DFT results

compound & symmetry & case & functional & result \\
\hline
Pd₃Sn intermetallic & Pmmn & (100) plane strained biaxially by +1.6% & PBEsol & longest Sn–neighbour distance in the first coordination sphere 2.903 Å; strain perpendicular to the (100) plane -1.528 % \\
lanthanum nickel germanide (La₃Ni₂Ge₃) & Cmcm & - & PBE & total magnetic moment per atom 0.0 Bohr magnetons per atom \\